Relaxed structures from a DFT study of C2H4 adsorbed on GaN(0001), with OH on three in four of the top Ga atoms and H2O on the rest

They can include metastable forms and reference structures, such as a clean host or a free molecule. Learned potentials proposed many of the starting structures, and made any amorphous part.

A slab (C2Ga48H28N48O12), relaxed in r2SCAN+rVV10 with the first 57 atoms held:
138
Lattice="11.0056 0 0 -5.5028 9.5311 0 0 0 33" pbc="T T F"
H 1.828 0.011 5
H -0.904 1.588 5.001
H 1.827 3.166 5.001
H 7.331 3.188 5
H 4.599 4.765 5.001
H 7.33 6.343 5
H 1.828 6.365 5.001
H -0.904 7.942 5.001
H 1.827 9.52 5.001
N 7.339 0.003 6.021
N 4.586 1.588 5.954
N 10.085 1.588 6.021
N 1.836 3.18 6.021
N 7.339 3.174 6.02
N -0.917 4.766 5.954
N 4.582 4.765 6.021
N -3.667 6.357 6.02
N 1.836 6.351 6.021
N -0.921 7.942 6.021
N 4.586 7.942 5.954
N -3.667 9.528 6.02
Ga 3.708 0.068 6.604
Ga 0.917 1.588 6.64
Ga 6.341 1.589 6.604
Ga 3.708 3.109 6.604
Ga -1.795 3.245 6.604
Ga 0.839 4.766 6.604
Ga 6.42 4.765 6.64
Ga -1.795 6.286 6.604
Ga 3.708 6.422 6.604
Ga 0.917 7.942 6.64
Ga 6.342 7.943 6.604
Ga 3.708 9.463 6.603
N 3.668 0 8.56
N 9.171 0 8.56
N 0.917 1.589 8.56
N 6.42 1.589 8.56
N -1.834 3.177 8.56
N 3.668 3.177 8.56
N 0.917 4.766 8.56
N 6.42 4.766 8.56
N -1.834 6.354 8.56
N 3.668 6.354 8.56
N -4.586 7.943 8.56
N 0.917 7.943 8.56
Ga 1.834 0 9.198
Ga 7.337 0 9.198
Ga -0.917 1.589 9.198
Ga 4.586 1.589 9.198
Ga 1.834 3.177 9.198
Ga 7.337 3.177 9.198
Ga -0.917 4.766 9.198
Ga 4.586 4.766 9.198
Ga -3.668 6.354 9.198
Ga 1.834 6.354 9.198
Ga -0.917 7.943 9.198
Ga 4.586 7.943 9.198
N -0.912 1.601 11.131
N 1.836 3.173 11.143
N 7.336 3.163 11.145
N -0.917 4.775 11.14
N 4.586 4.769 11.143
N 7.338 6.34 11.133
N 1.828 6.357 11.141
N -0.913 7.941 11.144
N 4.584 7.955 11.135
N -3.666 9.525 11.13
N 7.325 -0.001 11.152
N 4.591 1.591 11.156
Ga 9.167 0.022 11.771
Ga 0.919 1.575 11.777
Ga 6.419 1.585 11.833
Ga -1.83 3.19 11.79
Ga 3.671 3.178 11.787
Ga 0.913 4.765 11.786
Ga 6.427 4.752 11.784
Ga -1.838 6.358 11.802
Ga 3.664 6.369 11.764
Ga -4.579 7.932 11.766
Ga 0.914 7.939 11.815
Ga -1.835 9.527 11.79
N 9.178 0.042 13.706
N 0.933 1.565 13.707
N -1.825 3.202 13.721
N 6.419 4.733 13.719
N 0.921 4.756 13.731
N -1.855 6.359 13.746
N 3.675 6.389 13.709
N 6.422 7.92 13.697
N -1.843 9.527 13.722
N 6.413 1.576 13.817
N 3.668 3.198 13.755
N 0.916 7.923 13.766
Ga 1.821 3.163 14.304
Ga 4.595 4.793 14.282
Ga 4.597 7.982 14.265
Ga -0.898 1.624 14.36
Ga 4.555 1.578 14.4
Ga 7.365 3.171 14.412
Ga -0.916 4.781 14.401
Ga 1.847 6.337 14.385
Ga 7.316 6.339 14.382
Ga -0.935 7.944 14.397
Ga -3.669 9.507 14.37
Ga 1.857 9.504 14.408
O 4.162 1.628 16.206
O -0.627 1.794 16.171
O 1.848 2.866 16.223
O 7.725 3.382 16.205
O -0.681 5.073 16.197
O 4.575 5.079 16.2
O 2.175 6.104 16.188
O 6.967 6.231 16.199
O -1.004 8.172 16.216
O 4.665 8.228 16.186
O 2.241 9.34 16.204
O -3.966 9.36 16.191
H 2.658 2.283 16.405
H 0.997 2.388 16.447
H 3.693 5.54 16.407
H 5.381 5.655 16.398
H 3.839 8.748 16.422
H 5.523 8.742 16.382
H 7.381 5.405 16.504
H 4.211 0.727 16.564
H 9.584 2.173 16.575
H 1.434 5.634 16.6
H -0.948 7.305 16.643
H -3.339 8.723 16.565
H -1.309 4.551 16.711
H 1.585 8.793 16.654
H 7.098 2.995 16.834
H 6.084 1.042 18.171
H 4.875 3.169 18.179
C 6.409 1.869 18.792
C 5.752 3.023 18.797
H 7.294 1.708 19.396
H 6.075 3.857 19.412

A slab (C2Ga48H28N48O12), relaxed in r2SCAN+rVV10 with the first 57 atoms held:
138
Lattice="11.0056 0 0 -5.5028 9.5311 0 0 0 33" pbc="T T F"
H 1.828 0.011 5
H -0.904 1.588 5.001
H 1.827 3.166 5.001
H 7.331 3.188 5
H 4.599 4.765 5.001
H 7.33 6.343 5
H 1.828 6.365 5.001
H -0.904 7.942 5.001
H 1.827 9.52 5.001
N 7.339 0.003 6.021
N 4.586 1.588 5.954
N 10.085 1.588 6.021
N 1.836 3.18 6.021
N 7.339 3.174 6.02
N -0.917 4.766 5.954
N 4.582 4.765 6.021
N -3.667 6.357 6.02
N 1.836 6.351 6.021
N -0.921 7.942 6.021
N 4.586 7.942 5.954
N -3.667 9.528 6.02
Ga 3.708 0.068 6.604
Ga 0.917 1.588 6.64
Ga 6.341 1.589 6.604
Ga 3.708 3.109 6.604
Ga -1.795 3.245 6.604
Ga 0.839 4.766 6.604
Ga 6.42 4.765 6.64
Ga -1.795 6.286 6.604
Ga 3.708 6.422 6.604
Ga 0.917 7.942 6.64
Ga 6.342 7.943 6.604
Ga 3.708 9.463 6.603
N 3.668 0 8.56
N 9.171 0 8.56
N 0.917 1.589 8.56
N 6.42 1.589 8.56
N -1.834 3.177 8.56
N 3.668 3.177 8.56
N 0.917 4.766 8.56
N 6.42 4.766 8.56
N -1.834 6.354 8.56
N 3.668 6.354 8.56
N -4.586 7.943 8.56
N 0.917 7.943 8.56
Ga 1.834 0 9.198
Ga 7.337 0 9.198
Ga -0.917 1.589 9.198
Ga 4.586 1.589 9.198
Ga 1.834 3.177 9.198
Ga 7.337 3.177 9.198
Ga -0.917 4.766 9.198
Ga 4.586 4.766 9.198
Ga -3.668 6.354 9.198
Ga 1.834 6.354 9.198
Ga -0.917 7.943 9.198
Ga 4.586 7.943 9.198
N -0.912 1.601 11.131
N 1.836 3.173 11.143
N 7.336 3.163 11.146
N -0.917 4.775 11.14
N 4.586 4.769 11.142
N 7.338 6.34 11.133
N 1.829 6.357 11.141
N -0.913 7.941 11.144
N 4.584 7.955 11.135
N -3.666 9.525 11.13
N 4.591 1.591 11.156
N 1.823 9.53 11.152
Ga 9.168 0.022 11.772
Ga 0.919 1.575 11.777
Ga 6.419 1.584 11.833
Ga -1.83 3.19 11.79
Ga 3.671 3.178 11.787
Ga 0.913 4.765 11.786
Ga 6.427 4.752 11.784
Ga -1.838 6.358 11.802
Ga 3.664 6.368 11.764
Ga -4.579 7.931 11.766
Ga 0.914 7.938 11.815
Ga -1.835 9.527 11.79
N 9.179 0.041 13.706
N 0.932 1.565 13.708
N -1.826 3.201 13.721
N 6.419 4.733 13.718
N 0.921 4.755 13.732
N -1.855 6.359 13.745
N 3.675 6.388 13.709
N 6.423 7.92 13.697
N -1.843 9.527 13.722
N 6.413 1.574 13.817
N 3.669 3.199 13.754
N 0.916 7.922 13.765
Ga 1.822 3.163 14.304
Ga 4.596 4.792 14.286
Ga 4.598 7.981 14.264
Ga -0.898 1.624 14.361
Ga 4.554 1.579 14.4
Ga 7.362 3.17 14.409
Ga -0.916 4.781 14.4
Ga 1.847 6.336 14.386
Ga 7.316 6.339 14.382
Ga -0.935 7.944 14.397
Ga -3.669 9.507 14.37
Ga 1.857 9.502 14.406
O 4.16 1.634 16.204
O -0.637 1.796 16.174
O 1.857 2.871 16.222
O 7.701 3.392 16.206
O -0.683 5.069 16.197
O 4.574 5.074 16.203
O 2.17 6.108 16.189
O 6.97 6.23 16.199
O -1.001 8.175 16.216
O 4.665 8.227 16.185
O 2.237 9.334 16.205
O -3.97 9.36 16.191
H 2.676 2.296 16.404
H 3.694 5.532 16.413
H 5.376 5.652 16.403
H 3.839 8.746 16.419
H 5.524 8.741 16.38
H 1.012 2.388 16.451
H 7.362 5.392 16.501
H 4.203 0.734 16.563
H 9.588 2.22 16.559
H 1.429 5.637 16.6
H -0.947 7.308 16.644
H -3.347 8.721 16.567
H 1.589 8.769 16.645
H -1.33 4.573 16.711
H 7.155 2.888 16.827
H 5.982 0.877 18.133
H 8.382 1.193 18.493
C 6.353 1.656 18.789
C 7.654 1.828 18.985
H 5.61 2.284 19.267
H 8.034 2.607 19.636

A slab (C2Ga48H28N48O12), relaxed in r2SCAN+rVV10 with the first 57 atoms held:
138
Lattice="11.0056 0 0 -5.5028 9.5311 0 0 0 33" pbc="T T F"
H 1.828 0.011 5
H -0.904 1.588 5.001
H 1.827 3.166 5.001
H 7.331 3.188 5
H 4.599 4.765 5.001
H 7.33 6.343 5
H 1.828 6.365 5.001
H -0.904 7.942 5.001
H 1.827 9.52 5.001
N 7.339 0.003 6.021
N 4.586 1.588 5.954
N 10.085 1.588 6.021
N 1.836 3.18 6.021
N 7.339 3.174 6.02
N -0.917 4.766 5.954
N 4.582 4.765 6.021
N -3.667 6.357 6.02
N 1.836 6.351 6.021
N -0.921 7.942 6.021
N 4.586 7.942 5.954
N -3.667 9.528 6.02
Ga 3.708 0.068 6.604
Ga 0.917 1.588 6.64
Ga 6.341 1.589 6.604
Ga 3.708 3.109 6.604
Ga -1.795 3.245 6.604
Ga 0.839 4.766 6.604
Ga 6.42 4.765 6.64
Ga -1.795 6.286 6.604
Ga 3.708 6.422 6.604
Ga 0.917 7.942 6.64
Ga 6.342 7.943 6.604
Ga 3.708 9.463 6.603
N 3.668 0 8.56
N 9.171 0 8.56
N 0.917 1.589 8.56
N 6.42 1.589 8.56
N -1.834 3.177 8.56
N 3.668 3.177 8.56
N 0.917 4.766 8.56
N 6.42 4.766 8.56
N -1.834 6.354 8.56
N 3.668 6.354 8.56
N -4.586 7.943 8.56
N 0.917 7.943 8.56
Ga 1.834 0 9.198
Ga 7.337 0 9.198
Ga -0.917 1.589 9.198
Ga 4.586 1.589 9.198
Ga 1.834 3.177 9.198
Ga 7.337 3.177 9.198
Ga -0.917 4.766 9.198
Ga 4.586 4.766 9.198
Ga -3.668 6.354 9.198
Ga 1.834 6.354 9.198
Ga -0.917 7.943 9.198
Ga 4.586 7.943 9.198
N -0.912 1.601 11.131
N 1.836 3.173 11.143
N 7.336 3.164 11.145
N -0.917 4.775 11.14
N 4.586 4.769 11.143
N 7.338 6.34 11.133
N 1.828 6.357 11.141
N -0.912 7.941 11.144
N 4.584 7.956 11.135
N -3.666 9.525 11.13
N 4.591 1.591 11.155
N 1.823 9.53 11.152
Ga 9.167 0.022 11.772
Ga 0.919 1.575 11.777
Ga 6.419 1.585 11.832
Ga -1.83 3.19 11.79
Ga 3.67 3.178 11.786
Ga 0.913 4.765 11.786
Ga 6.427 4.752 11.784
Ga -1.838 6.358 11.802
Ga 3.664 6.369 11.764
Ga -4.58 7.932 11.766
Ga 0.914 7.939 11.817
Ga -1.835 9.528 11.79
N 9.178 0.041 13.706
N 0.932 1.566 13.707
N -1.825 3.201 13.722
N 6.419 4.734 13.719
N 0.921 4.756 13.732
N -1.855 6.359 13.745
N 3.675 6.389 13.709
N 6.423 7.921 13.698
N -1.843 9.528 13.722
N 6.413 1.576 13.812
N 3.668 3.198 13.754
N 0.917 7.924 13.769
Ga 1.821 3.164 14.304
Ga 4.595 4.792 14.281
Ga 4.597 7.983 14.265
Ga -0.898 1.623 14.361
Ga 4.556 1.579 14.399
Ga 7.365 3.171 14.409
Ga -0.916 4.781 14.401
Ga 1.847 6.337 14.387
Ga 7.317 6.341 14.38
Ga -0.936 7.945 14.398
Ga -3.669 9.508 14.371
Ga 1.857 9.507 14.41
O 4.178 1.639 16.206
O -0.624 1.794 16.17
O 1.851 2.863 16.223
O 7.735 3.368 16.201
O -0.686 5.074 16.199
O 4.582 5.075 16.2
O 2.186 6.092 16.187
O 6.969 6.236 16.199
O -1.013 8.167 16.217
O 4.665 8.228 16.187
O -3.962 9.362 16.191
O 2.25 9.36 16.204
H 2.662 2.282 16.405
H 1 2.383 16.448
H 3.699 5.535 16.406
H 5.389 5.653 16.392
H 3.84 8.748 16.425
H 5.523 8.742 16.383
H 7.404 5.423 16.509
H 4.253 0.746 16.579
H 9.579 2.148 16.581
H 1.444 5.628 16.603
H -0.947 7.299 16.64
H -3.326 8.732 16.563
H -1.298 4.532 16.71
H 1.567 8.879 16.685
H 7.051 3.101 16.83
H 4.778 3.183 18.232
C 5.667 3.064 18.839
H 6.249 5.091 18.773
C 6.465 4.087 19.123
H 5.885 2.063 19.193
H 7.362 3.963 19.718

A slab (C2Ga48H28N48O12), relaxed in r2SCAN+rVV10 with the first 57 atoms held:
138
Lattice="11.0056 0 0 -5.5028 9.5311 0 0 0 33" pbc="T T F"
H 1.828 0.011 5
H -0.904 1.588 5.001
H 1.827 3.166 5.001
H 7.331 3.188 5
H 4.599 4.765 5.001
H 7.33 6.343 5
H 1.828 6.365 5.001
H -0.904 7.942 5.001
H 1.827 9.52 5.001
N 7.339 0.003 6.021
N 4.586 1.588 5.954
N 10.085 1.588 6.021
N 1.836 3.18 6.021
N 7.339 3.174 6.02
N -0.917 4.766 5.954
N 4.582 4.765 6.021
N -3.667 6.357 6.02
N 1.836 6.351 6.021
N -0.921 7.942 6.021
N 4.586 7.942 5.954
N -3.667 9.528 6.02
Ga 3.708 0.068 6.604
Ga 0.917 1.588 6.64
Ga 6.341 1.589 6.604
Ga 3.708 3.109 6.604
Ga -1.795 3.245 6.604
Ga 0.839 4.766 6.604
Ga 6.42 4.765 6.64
Ga -1.795 6.286 6.604
Ga 3.708 6.422 6.604
Ga 0.917 7.942 6.64
Ga 6.342 7.943 6.604
Ga 3.708 9.463 6.603
N 3.668 0 8.56
N 9.171 0 8.56
N 0.917 1.589 8.56
N 6.42 1.589 8.56
N -1.834 3.177 8.56
N 3.668 3.177 8.56
N 0.917 4.766 8.56
N 6.42 4.766 8.56
N -1.834 6.354 8.56
N 3.668 6.354 8.56
N -4.586 7.943 8.56
N 0.917 7.943 8.56
Ga 1.834 0 9.198
Ga 7.337 0 9.198
Ga -0.917 1.589 9.198
Ga 4.586 1.589 9.198
Ga 1.834 3.177 9.198
Ga 7.337 3.177 9.198
Ga -0.917 4.766 9.198
Ga 4.586 4.766 9.198
Ga -3.668 6.354 9.198
Ga 1.834 6.354 9.198
Ga -0.917 7.943 9.198
Ga 4.586 7.943 9.198
N 1.837 0 11.129
N 4.593 1.594 11.146
N 10.085 1.587 11.144
N 1.835 3.17 11.141
N 7.334 3.165 11.139
N -0.912 4.766 11.136
N 4.581 4.775 11.138
N 7.34 6.342 11.129
N 1.829 6.362 11.149
N -0.908 7.944 11.14
N 4.579 7.956 11.15
N 1.83 9.528 11.153
Ga 3.673 0.003 11.777
Ga 9.155 0.012 11.822
Ga 0.912 1.578 11.778
Ga 6.422 1.577 11.828
Ga -1.834 3.184 11.782
Ga 3.675 3.182 11.782
Ga 0.919 4.765 11.781
Ga 6.418 4.752 11.768
Ga -1.827 6.355 11.772
Ga 3.663 6.365 11.79
Ga -4.58 7.937 11.752
Ga 0.917 7.951 11.833
N 3.67 0.008 13.706
N 0.923 1.568 13.717
N -1.832 3.194 13.716
N 3.673 3.202 13.735
N 0.924 4.748 13.729
N 6.415 4.751 13.695
N -1.836 6.347 13.712
N 3.666 6.381 13.745
N -4.561 7.924 13.686
N 9.165 0.021 13.789
N 6.419 1.576 13.784
N 0.908 7.945 13.781
Ga 1.836 3.162 14.292
Ga 7.342 6.335 14.276
Ga 4.618 7.961 14.304
Ga -3.651 9.519 14.348
Ga -0.903 1.621 14.378
Ga 4.572 1.593 14.366
Ga 7.347 3.173 14.36
Ga -0.914 4.77 14.371
Ga 4.595 4.788 14.357
Ga 1.828 6.349 14.379
Ga -0.944 7.947 14.377
Ga 1.838 9.519 14.573
O 5.037 7.997 16.146
O 4.206 1.681 16.189
O -0.674 1.965 16.178
O 1.95 2.884 16.214
O 7.592 3.346 16.195
O 4.867 4.91 16.182
O -0.825 5.114 16.185
O 7.185 6.049 16.213
O 1.913 6.181 16.215
O -1.339 8.055 16.173
O -3.833 9.372 16.186
H 5.869 8.572 16.338
H 2.812 2.33 16.365
H 7.671 5.203 16.393
H 6.214 5.758 16.353
C 7.047 0.041 16.55
H 9.489 2.277 16.542
H 1.156 2.374 16.496
H 1.075 5.78 16.506
H -3.071 8.834 16.478
H 4.236 0.8 16.587
H 4.061 5.173 16.647
H -1.241 7.183 16.584
H 6.657 1.048 16.722
H 6.751 3.248 16.662
H -0.804 4.292 16.688
H 0.697 8.899 16.718
H 4.26 8.007 16.858
H 2.491 7.345 17.173
H 8.946 0.452 17.53
O 3.105 7.984 17.638
C 2.579 9.323 17.628
H 2.132 9.503 18.613
